Computed values

At the HSEsol level, a free-standing 2D crystal of SnSSe shows a calculated band gap of 1.6 eV.

At the MACE-MPA-0 (machine-learned potential) level, Ti2PdZn [P4/mmm] (biaxial ε∥ = +2%, (001) plane) shows a lowest optical phonon at the zone centre (negative if imaginary) of 111.2 cm⁻¹.

According to GGA-PBEsol, PbGeC2 [P-4m2] (using the PbSiC2 cell parameters) has a calculated smallest direct gap of 0.891 eV.

At the GGA-PBE level, cubic perovskite SrNbO3 [Pm-3m] (+1.2% biaxial strain in the (001) plane) (remark: doubtful: the k-mesh, or the interpolation on it, may be too coarse) shows a density of states at the Fermi level of 0.259 states/eV per atom.

At the GGA-PBEsol level, Hf3Si3N8 [C2] shows a density of 7.489 g/cm³, a mean distance to the nearest neighbour of 1.800 Å, a lattice constant a of 9.255 Å, a lattice constant b of 7.349 Å, a lattice constant c of 6.590 Å and a β of the conventional cell of 133.6 °.

At the PBE+D3(BJ) level, MoSTe [R3m] (at 4 GPa) (remark: without LO-TO splitting) shows a highest zone-center phonon frequency of 426 cm⁻¹.

According to GGA-PBE, CrMn5GaGe [Amm2] (+1.8% shear strain between [001] and [010]) (remark: doubtful) has a density of states within about 0.2 eV of the Fermi level of 0.885 states/eV per atom, a spin polarisation near the Fermi level of 6.79 % and a largest spin moment on one atom of 2.036 μB.

At the LDA level, VWSSe3 [P3m1] shows a net magnetic moment of 0.1 μB per atom.